compound	space group	case	functional	remark	result
ferroelectric LiTaO3	R3c, #161	Zn(Li)	DD-RSH-CAM	this method missed its lab check	donor level (+1/0) below Ec 0.37 eV
interstitial O in amorphous In-Ga-Zn oxide (In:Ga:Zn = 2:1:1)	-	at a site where it rests at charge 0 as a peroxide ion, with O bonded to In at 2.25 Å, In at 2.34 Å, and O bonded to In at 2.23 Å, In at 2.29 Å, In at 2.30 Å	HSE06 (relaxed in HSE06)	a learned potential made the glass; not checked against measurements, and a related check on crystals missed; the RPA puts such levels lower in energy; one site in one model; includes a lasting rearrangement of the glass	transition level (0/-2) below Ec 0.83 eV
missing oxygen atom in amorphous In-Ta oxide with an In-to-Ta atomic ratio of 5:1	-	mean value over the sites	HSE	a learned potential made the glass; not checked against measurements; the RPA puts such levels lower in energy; single trapped electrons weren't searched, and may be lower in hybrids; some of its traps are shallow in r2SCAN, and may ionise in a larger cell; at some sites another trap is over 1 eV lower	transition level (+2/0) below Ec -0.36 eV; EC − ε(+2/0) after any downhill hop in each charge state -0.40 eV
F on O's site in amorphous Ga-Zn oxide (Ga:Zn = 5:1)	-	at an O site originally bonded to Ga at 1.82 Å, Ga at 1.84 Å, Ga at 1.95 Å	HSE06 (relaxed in HSE06)	a learned potential made the glass; not checked against measurements; one site in one model; one of its charges may have a lower form; may include the glass's own relaxation; the ion has left its site, so it's more like an interstitial near a neutral vacancy; includes a lasting rearrangement of the glass	transition level (+1/-1) below Ec -0.29 eV
O2 interstitial in amorphous In-Zn oxide with a cation ratio of In:Zn = 1:2	-	at a site beside a void where it rests at charge 0 as a triplet O2 molecule, with O bonded to Zn at 2.25 Å, Zn at 2.41 Å, and O bonded to no metal	HISS	a learned potential made the glass; not checked against measurements, and a related check on crystals missed; one site in one model; includes a lasting rearrangement of the glass	double acceptor level (-1/-2) below Ec 0.82 eV
self-trapped holes (a peroxide at charge +2) in amorphous Ga-Zn oxide (Ga:Zn = 1:1)	-	in the few-Å vicinity of a VBM O atom, initially threefold coordinated (Ga 1.85 Å, Zn 1.92 Å, Zn 2.04 Å)	HSE	a learned potential made the glass; not checked against measurements, and a related check on crystals missed; one site in one model	transition level (+2/0) below Ec 2.07 eV; transition level (+2/0) above Ev 1.07 eV
2H-MoS2	P63/mmc	Pd on Mo's site	HSE	a less sure level; less sure for a partly filled d or f shell; a lower state may be missing	acceptor level (0/-1) below Ec 0.79 eV
H at an interstitial site in amorphous In-Sn oxide (In:Sn = 9:1 at. ratio)	-	153-atom supercell, sample 3	DD-PBE0	a learned potential made the glass; not checked against measurements	(+1/-1) transition level below the conduction band minimum (most stable site for each charge state, hydride only for charge -1) -1.09 eV; E_CBM − ε(+1/-1), each charge state in its own ground-state site -0.84 eV